Formula & Symmetry & Case & Theory & Result & experiment \\
\hline
TaNbCN & #38 & initial space group Amm2 & GGA-PBEsol & mass per unit volume 11.59 g cm⁻³; nearest-neighbor distance averaged over all atoms 2.191 Å; unit-cell parameter a 4.415 Å; b-axis lattice constant 4.414 Å; cell length c 13.23 Å; shortest interatomic distance involving Nb 2.184 Å & - \\
Ge$_2$BiInTe$_5$ & #160 & - & rev-vdW-DF2 & mass per unit volume 6.654 g cm⁻³; nearest-neighbor distance averaged over all atoms 2.952 Å; unit-cell parameter a 4.258 Å; cell length c 52.78 Å; mean bond length between the In site and its 6 nearest neighbours 3.045 Å & - \\
Y$_3$Ga$_4$N$_7$ & #12 & - & r²SCAN & mass per unit volume 6.324 g cm⁻³; nearest-neighbor distance averaged over all atoms 2.111 Å; unit-cell parameter a 15.15 Å; b-axis lattice constant 3.170 Å; cell length c 7.727 Å; angle between the a and c axes of the conventional cell 114.3 degrees & - \\
GaIn2Sb3 & Cmcm & - & GGA-PBEsol & mass per unit volume 5.965 g cm⁻³; nearest-neighbor distance averaged over all atoms 2.789 Å; unit-cell parameter a 4.486 Å; b-axis lattice constant 27.55 Å; cell length c 5.989 Å; mean bond length between the Sb site and its 3 nearest neighbours 2.843 Å & - \\
TiSiC2 & P3m1 & - & r²SCAN & mass per unit volume 3.546 g cm⁻³; nearest-neighbor distance averaged over all atoms 1.938 Å; unit-cell parameter a 3.184 Å; cell length c 21.34 Å; mean bond length between the Ti site and its 4 nearest neighbours 2.015 Å & - \\
Sn$_2$ZrS$_5$Se & #156 & - & rev-vdW-DF2 & mass per unit volume 4.488 g cm⁻³; nearest-neighbor distance averaged over all atoms 2.603 Å; unit-cell parameter a 3.704 Å; cell length c 17.69 Å; mean bond length between the Zr site and its 6 nearest neighbours 2.577 Å & - \\
Sn5SeTe4 & I4/mmm & - & r²SCAN & mass per unit volume 6.268 g cm⁻³; nearest-neighbor distance averaged over all atoms 3.106 Å; unit-cell parameter a 4.463 Å; cell length c 31.47 Å; mean bond length between the Sn site and its 6 nearest neighbours 3.154 Å & - \\
HfSi2N3 & I4/mmm & - & GGA-PBEsol & mass per unit volume 7.395 g cm⁻³; nearest-neighbor distance averaged over all atoms 1.980 Å; unit-cell parameter a 3.090 Å; cell length c 13.01 Å; mean bond length between the Si site and its 6 nearest neighbours 2.154 Å & - \\
BaSrF$_2$I$_2$ & #166 & - & GGA-PBEsol & mass per unit volume 4.527 g cm⁻³; nearest-neighbor distance averaged over all atoms 2.949 Å; unit-cell parameter a 4.261 Å; cell length c 36.16 Å; mean bond length between the I site and its 7 nearest neighbours 3.643 Å & - \\
Cs & Im-3m & -2.4% uniaxial strain along [001] & r²SCAN & mass per unit volume 1.798 g cm⁻³; nearest-neighbor distance averaged over all atoms 5.424 Å; shortest center-to-vertex distance in the Cs coordination polyhedron 5.424 Å; d$_{max}$ from Cs to its first coordination shell 5.424 Å & unstrained Cs (Im-3m): density 1.93 g/cm³ (298 K) \\
CoHfF$_6$ & #225 & - & r²SCAN & mass per unit volume 4.512 g cm⁻³; nearest-neighbor distance averaged over all atoms 2.001 Å; unit-cell parameter a 8.028 Å & - \\
Ru$_3$Al & #225 & - & DFT-LDA & mass per unit volume 10.29 g cm⁻³; nearest-neighbor distance averaged over all atoms 2.587 Å; unit-cell parameter a 5.974 Å; mean bond length between the Ru site and its 8 nearest neighbours 2.587 Å & - \\
FeHfO3 & R-3 & - & GGA-PBE & mass per unit volume 7.890 g cm⁻³; nearest-neighbor distance averaged over all atoms 2.061 Å; unit-cell parameter a 5.378 Å; cell length c 14.23 Å; mean bond length between the Fe site and its 6 nearest neighbours 2.169 Å & - \\
PbCdSiTe$_4$ & #160 & - & GGA-PBEsol & mass per unit volume 7.282 g cm⁻³; nearest-neighbor distance averaged over all atoms 2.925 Å; unit-cell parameter a 4.219 Å; cell length c 38.09 Å; mean bond length between the Si site and its 6 nearest neighbours 2.863 Å & - \\
K$_3$Ta$_2$NbSe$_9$ & #123 & - & GGA-PBEsol & mass per unit volume 5.518 g cm⁻³; nearest-neighbor distance averaged over all atoms 2.729 Å; unit-cell parameter a 5.048 Å; cell length c 15.15 Å; mean bond length between the Se site and its 2 nearest neighbours 2.524 Å & - \\
BaNi$_2$GaSi & #107 & - & GGA-PBE & mass per unit volume 5.765 g cm⁻³; nearest-neighbor distance averaged over all atoms 2.538 Å; unit-cell parameter a 4.212 Å; cell length c 11.45 Å; mean bond length between the Ga site and its 4 nearest neighbours 2.388 Å & - \\